DFT results

formula, method, remark, valence offset (film less substrate) [eV], conduction offset (film less substrate) [eV]
R-3m KErS2(10-14) on Fd-3m Ge(110), r2SCAN+rVV10 with HSE06 band edges, 4f levels left out, -2.16, 0.367